Formula	Space group	Case	Method	Isotropic ¹³C hyperfine coupling constant [MHz]	¹³C anisotropic hyperfine parameter b (A∥ = a + 2b) [MHz]	Spin density integrated over the atom's Voronoi cell [electrons]
4H-carborundum	-	Cu-for-Si substitution, 4H polytype, charge +1, spin 1, on the hexagonal site of Si, about C1 symmetry, nucleus: C with 4 Si at 1.88 to 1.89 Å, 2.98 Å from the atom with the most spin	DD-PBE0 on HSE06 geometries	5.06	2.37	0.041
C	Fd-3m	N on C's site next to a vacancy of C, charge -2, spin 1/2, about Cs symmetry, nucleus: C with 4 C at 1.53 to 1.55 Å, 2.45 Å from the atom with the most spin, mean of 2 alike, the lower in isotropic coupling's size of 2 such	PBEsol on HSE06 geometries	20.6	2.44	0.020